hydroxylated m-HfO$_2$($\bar{1}$11) slab with 2.3 singly coordinated and 2.3 bridge-bonded OH groups per nm² of surface, C atom (bonded to O and 3 C; one of 4 alike) of intact adsorbed Hf(OtBu)4, adsorbed at an areal density of 0.57/nm²
functional: PBEsol ΔSCF on r2SCAN+rVV10 geometries
remark: its lab check passed, but had no case like this
C 1s BE (vs. E$_{vac}$ of the adsorbate-free surface, one-point calibration to experiment): 291.47 eV

HfZrO4 (Pc), Al on Hf's site next to W on Hf's site, polar orthorhombic phase, Hf and Zr in alternate (001) planes, charge -2, spin 3/2, about C1 symmetry, nucleus: Zr with 7 O at 2.04 to 2.24 Å, 3.39 Å from the atom with the most spin
functional: HSE06
local spin population from Voronoi analysis: 0.008 electrons
net s-electron spin within the atom's projector augmented-wave sphere: 0.004 electrons
N$_d$↑ − N$_d$↓ in the atom's PAW sphere: 0.006 electrons